Simulation summary

## ferruccite (NaBF4)
HSE06@PBE results
theoretical energy band gap: 10.58 eV

## Cd5S2Se2Te (1 0 0) surface [I-4m2], thickness t = 6.5 Å
PBE results
remark: doubtful: it includes the strain energy of another functional's geometry
surface energy: 0.33 J m-2

## intermetallic TiIn (1 1 0) surface [P4/mmm], thickness t = 4.2 Å
PET-OMAD-S (machine-learned potential) results
surface energy: 1.34 J m-2

## zirconium tin platinum selenide (ZrSn2PtSe8) [P2/m], 2D sheet, 2-layer stack
LDA results
ionisation energy: 5.91 eV

## fergusonite LuTaO4 (0 1 0) surface [C2/c], thickness t = 16.3 Å
PBE results
E_vac − E_CBM: 3.55 eV

## intermetallic InSn (1 1 0) surface [P4/mmm], thickness t = 9.4 Å
LDA results
DOS within ~0.2 eV of E_F: 0.592 states/eV per atom

## Pb4SnS2Se3 (11-20) surface [R-3m], thickness t = 8.6 Å
PBE results
surface energy: 0.23 J m-2

## intermetallic Pt2AgZn [P4/mmm]
PBE results
DOS within ~0.4 eV of E_F: 0.372 states/eV per atom

## TaWSi2C4 [P3m1], P substituting for C (next to 3 Si and 1 Ta), 1 in 16
PET-OMat-S (machine-learned potential) results
substitution energy: -0.29 eV

## tin silicide (SnSi) [I-4m2], (1 0 0) facet, thickness t = 10.7 Å
PBE results
workfunction: 4.29 eV

## LaSbO4 [Pbcn], (010) surface, 12.9 Å film
MACE-MPA-0+D3(BJ) (machine-learned potential) results
surface energy: 1.33 J m-2

## ScRh3B [Pm-3m]
rSCAN results
DOS within ~0.4 eV of E_F: 0.522 states/eV per atom